When S1 Se1 Sn1 in P-3m1 is calculated with PBE+D3(BJ), the calculated density is 5.290 g/cm3, the average nearest-neighbor distance is 2.657 Å, the unit-cell parameter a is 3.754 Å, the unit cell dimension c is 11.81 Å and the ⟨d⟩ from the Sn site to its 6 NNs is 2.657 Å. When S1 Se1 Sn1 (P-3m1) is measured, a = 3.723 Å (CdI2 type (C6)).
We ran DFT-r2SCAN on titanium orthosilicate in Cmmm and found that its calculated lowest direct bandgap is 1.494 eV.
We ran PET-OMat-S (machine-learned potential) on Mn6 N2 Ni1 Pt1 in P4/mmm (-1.2% biaxial strain in the (001) plane) and found that its E(ε) − E(0) is 2.183 meV/atom and its direction-averaged in-plane stress σip (positive for tension) is -2.623 GPa.
When Cs2NiAsI in Ima2 is calculated with r2SCAN+rVV10, the near-Fermi-level density of states (DOS, window half-width ≈ 0.2 eV) is 0.449 states/eV per atom.